reaction Mo(C2H5)Cp2Cl* → Mo(C2H4)Cp2Cl* + H* on Mo(110) / optB88-vdW//rev-vdW-DF2 (remark: the same calculation in rev-vdW-DF2 missed its lab check; the barrier may be far too high, as the path may not begin at the reactant's lowest pose; only an estimate, as no saddle converged) / barrier height from the adsorbed reactant to the transition state: 0.54 eV
the reaction SiHF* → SiF* + H* on Si-terminated PtSi(011) (axes b < a < c) / rev-vdW-DF2 (remark: this method missed its lab check; the barrier may be too low, as DFT didn't follow the whole path) / barrier height from the adsorbed reactant to the transition state: 0.47 eV
the reaction SiCl2N(CH3)2* → SiClN(CH3)2* + Cl* on Si-terminated IrSi(011) (axes b < a < c) / rev-vdW-DF2 (remark: this method missed its lab check) / barrier height from the adsorbed reactant to the transition state: 0.28 eV
CH3C(CH2)NC(CH3)NCCH2_ad → CH2C(CH2)NC(CH3)NCCH2_ad + H_ad on δ-Ni2Si (100) (Ni-terminated, axes b < a < c) / RPBE//rev-vdW-DF2 / barrier height from the adsorbed reactant to the transition state: 0.87 eV / transition-state energy relative to the gas-phase reactant: -0.56 eV
CH2C(CH)CH2(a) → CH2CCH2(a) + CH(a), RhAl(110), Al/Rh termination / r2SCAN+rVV10//rev-vdW-DF2 (remark: the same calculation in rev-vdW-DF2 missed its lab check; the saddle has no imaginary mode on a rigid slab) / barrier height from the adsorbed reactant to the transition state: 0.86 eV
elementary step CH2CHCHCH2O* + * → CH2CHCHCH2* + O* on Ru(0001) / RPBE//rev-vdW-DF2 / barrier height from the adsorbed reactant to the transition state: 0.70 eV
decomposition of chemisorbed or physisorbed SiClCH2CHCH2 to surface-bound SiCH2CHCH2 and Cl on Ni/Si-terminated NiSi(111) / r2SCAN+rVV10//rev-vdW-DF2 (remark: the same calculation in rev-vdW-DF2 missed its lab check; the surface itself rearranges) / barrier height from the adsorbed reactant to the transition state: 0.26 eV
decomposition of chemisorbed or physisorbed CH3CH(CH2)CH3 to surface-bound CH3CH(CH2)CH2 and H on Al/Ir-terminated IrAl(110) / r2SCAN+rVV10//rev-vdW-DF2 (remark: the same calculation in rev-vdW-DF2 missed its lab check) / barrier height from the adsorbed reactant to the transition state: 0.39 eV
elementary step C2H5* + * → C2H4* + H* on Ir(111) / RPBE//rev-vdW-DF2 / barrier height from the adsorbed reactant to the transition state: 0.57 eV
MoSi2(10-11) surface reaction SiHI3* → SiHI2* + I* (hexagonal crystal structure, Si-terminated slab) / r2SCAN+rVV10//rev-vdW-DF2 (remark: the same calculation in rev-vdW-DF2 missed its lab check; the saddle is mainly another motion than the bond's breaking; further bonds break past the saddle) / barrier height from the adsorbed reactant to the transition state: 0.19 eV / transition-state energy relative to the gas-phase reactant: -0.52 eV
surface decomposition of CH2N* to HCN* + H* on the Si termination of TiSi2(111) in the C54 phase / RPBE//rev-vdW-DF2 / barrier height from the adsorbed reactant to the transition state: 0.75 eV
reaction PH* → H* + P* on Mo/N-terminated β-Mo2N(001) / rev-vdW-DF2 (remark: this method missed its lab check; the program warned about an electronic state; the saddle is mainly another motion than the bond's breaking) / barrier height from the adsorbed reactant to the transition state: 0.30 eV
CHC(CH)NCH(ads) → CHCCH(ads) + HCN(ads) on CoSi2(111) with Si termination / r2SCAN+rVV10//rev-vdW-DF2 (remark: the same calculation in rev-vdW-DF2 missed its lab check) / barrier height from the adsorbed reactant to the transition state: 0.84 eV
elementary step CH3CH2CHC* + * → CH3CHCHC* + H* on Ni(111) / optB88-vdW//rev-vdW-DF2 (remark: the same calculation in rev-vdW-DF2 missed its lab check) / barrier height from the adsorbed reactant to the transition state: 0.92 eV
the reaction AlH(CH3)Br* → AlHBr* + CH3* on Al/Sc-terminated Al3Sc(111) / rev-vdW-DF2 (remark: this method missed its lab check) / barrier height from the adsorbed reactant to the transition state: 0.78 eV / transition-state energy relative to the gas-phase reactant: -1.01 eV
SiI3N(CH3)2(ads) → N(CH3)2(ads) + SiI3(ads) on Mo3Si(110) with Si termination / RPBE//rev-vdW-DF2 (remark: an adsorbate has partly split; the reactant is unbound in this method, so this means little) / barrier height from the adsorbed reactant to the transition state: 0.24 eV